Computed values

When LiCuSc2Se4 (No. 121) is calculated with LDA (remark: without LO-TO splitting), the ω_max(Γ) is 341 1/cm.
When ordered ScTe0.5S0.5 (No. 160) ((11-20) in-plane biaxial strain of +1%) is calculated with r²SCAN (remark: without LO-TO splitting), the ω_max(Γ) is 327 1/cm.
We ran GGA-PBEsol on LiAuH2 (No. 166) (-2% strain applied along the [11-20] axis) (remark: without LO-TO splitting) and found that its ω_max(Γ) is 2001 1/cm.
We ran HSE12s on Zr2N (No. 164) (remark: without LO-TO splitting) and found that its ω_max(Γ) is 515 1/cm.